First-principles data

Task: estimate the rev-vdW-DF2 result for TeSe2 (P-3m1).
Answer: lattice parameter a 3.979 Å, c 5.906 Å, volumetric mass density 5.853 g/cm³, nearest-neighbor distance averaged over all atoms 2.853 Å and average nearest-neighbor distance around Te (CN = 6) 2.853 Å

Q: What does DFT-r2SCAN give for Cd₃Mg₂S₃Te₂ (Cm, monoclinic)?
A: The lattice parameter a is 7.444 Å, the cell length b is 4.298 Å and the c is 17.81 Å.

Task: estimate the DFT-r2SCAN result for AuRu₄Sc₅ (P4/mmm, tetragonal).
Answer: lattice parameter a 3.232 Å, c 16.14 Å, volumetric mass density 8.133 g/cm³, nearest-neighbor distance averaged over all atoms 2.750 Å and shortest nearest-neighbor distance 2.694 Å

Q: What does DFT-r2SCAN give for Y substituting for Ca (16-fold site) in Ca2Pt5P2 (P4/mmm) (1 in 8)?
A: The lattice parameter a is 4.144 Å, the c is 8.709 Å, the mean dopant–neighbour distance over the 16 closest atoms is 3.102 Å and the volumetric strain based on volume per atom is 0.182 %.